formula; system; functional; remark; QCC C_Q for Zn-67 [MHz]
non-crystalline InGaZnO₄; "Zn atom (bonded to 4 O; 2.25 Å from the defect) at an O vacancy (charge +2; the missing O was bonded to 3 In and 1 Zn; nearest metals In at 2.1 Å, Zn at 2.2 Å, In at 2.4 Å, In at 2.9 Å and Ga at 3.0 Å)"; LAK on r²SCAN geometries; "such values missed their lab check; a learned potential made the glass"; 24.4